DFT results

With r2SCAN meta-GGA, we obtain for amorphous Al55Ti29La16 oxide (remark: a learned potential made the glass) a static relative permittivity ε_r of 15.3.
Calculations on a-Si₀.₄₇B₀.₂₇Al₀.₂₆O₁.₃₄₉N₀.₂₅₇ with r2SCAN meta-GGA (remark: a learned potential made the glass) yield a static relative permittivity ε_r of 5.44.
With r2SCAN meta-GGA, we obtain for a-(SnO₂)₀.₅₅₁(In₂O₃)₀.₂₆₁(Ga₂O₃)₀.₁₈₈ (remark: a learned potential made the glass) a static relative permittivity ε_r of 14.9.
Calculations on amorphous 28.1Al₂O₃·28.1Nb₂O₅·43.8TiO₂ with r2SCAN meta-GGA (remark: a learned potential made the glass) yield a static relative permittivity ε_r of 19.0.